According to LDA, ordered CsSnCl1.5Br1.5 (Cm, No. 8) has a formation energy of -1.53 eV per atom.
At the MACE-MPA-0 (machine-learned potential) level, ordered Mg0.6Zn0.4O (C2/m, No. 12) shows a formation energy of -2.28 eV per atom.
According to rev-vdW-DF2, GeSiN2O (Cc) (remark: doubtful: it includes the strain energy of another functional's geometry) has a formation energy of -1.15 eV per atom.
According to SCAN, ordered Al0.5Ga0.5N (P3m1, No. 156) (remark: doubtful: it includes the strain energy of another functional's geometry) has a formation energy of -1.09 eV per atom.
According to PET-OMat-S (machine-learned potential), NiPd (P4/nmm, No. 129) has a formation energy of 0.01 eV per atom.
According to GGA-PBEsol, CoCuSi2 (Pmn21) (remark: doubtful: it includes the strain energy of another functional's geometry) has a formation energy of -0.29 eV per atom.
At the revPBE level, InAlO3 (R32) (remark: doubtful: it includes the strain energy of another functional's geometry) shows a formation energy of -2.02 eV per atom.
At the GGA-PBE level, MnFe2Ni3 (P2/m, No. 10) shows a formation energy of -0.03 eV per atom.
At the AM05 level, LiCu3In2 (P-3m1, No. 164) shows a formation energy of 0.20 eV per atom.
According to PBE+D3(BJ), SnO (Cmc21, No. 36) has a formation energy of -1.24 eV per atom. Experiment gives SnO (tetragonal, P4/nmm) a formation enthalpy of -286 kJ/mol.
At the PBE+D3(BJ) level, SnSSe (R3m) shows a formation energy of -0.20 eV per atom.
At the MACE-MPA-0 (machine-learned potential) level, Sr2RuHfO6 (I4/m) shows a formation energy of -2.73 eV per atom.
At the GGA-PBEsol level, ZnTiO3 (C2/m, No. 12) shows a formation energy of -2.39 eV per atom. In the lab, ZnTiO3 (R-3) shows a formation enthalpy of -2.681 eV/atom (298 K).
At the GGA-PBE level, TiSn3S7Te (R3m) shows a formation energy of -0.50 eV per atom.
At the GGA-PBE level, Pb2TiSnO6 (P4/mmm, No. 123) shows a formation energy of -1.85 eV per atom.
According to GGA-PBE, Ba3CaP2O (P4/mmm, No. 123) has a formation energy of -1.27 eV per atom.